When Cd impurity in TiB2 in P6/mmm (chemical potentials bounded by the elemental phases or spontaneous vacancy formation, competing compounds not considered) is calculated with optB86b-vdW on r2SCAN geometries (remark: the same calculation in r2SCAN missed its lab check; may not be converged with the cell's size; this route is in doubt), the equilibrium activation energy of diffusion by Ti vacancies, from its most stable site (Ti-rich) is 10.81 eV and the equilibrium activation energy of diffusion by Ti vacancies, from its most stable site (B-rich) is 7.26 eV.
When a C atom (in C2H6N; bonded to 3 H and N; one of 2 alike) of the adsorbed product of the step Ti(NMe2)4 → Ti(NMe2)3* + NMe2* on bare Pd(111) (coverage 0.95 per nm²) is calculated with PBEsol ΔSCF on r2SCAN+rVV10 geometries (remark: not checked against measurements; the product may have lower forms), the core-level C 1s binding-energy shift (relative to C bonded to 3 H and N in gaseous Ti(NMe2)4, a mean over 8 such atoms, after adding the adsorbate-free surface's work function) is -0.46 eV.
When hfac* + HCOOH* → Hhfac* + HCOO* on Ir(100) (Hhfac: hexafluoroacetylacetone (enol), hfac: hexafluoroacetylacetonate) is calculated with optB88-vdW//rev-vdW-DF2 (remark: not checked against measurements), the reaction energy (each species adsorbed separately) is -0.67 eV.
When perovskite SrZrO3 with 1 Sc for Zr and 1 interstitial H in 8 formula units (lowest arrangement found, stress-free, space group P1, pseudocubic axes a ≤ b ≤ c, single domain at 0 K and fixed strain) is calculated with r2SCAN+rVV10 with PBEsol's Born charges and ε∞ (remark: this method missed its lab check; the cell is polar, so this may be a frozen ferroelectric's response), the lowest principal static permittivity is 27.8, the middle principal static permittivity is 31.3 and the highest principal static permittivity is 35.5.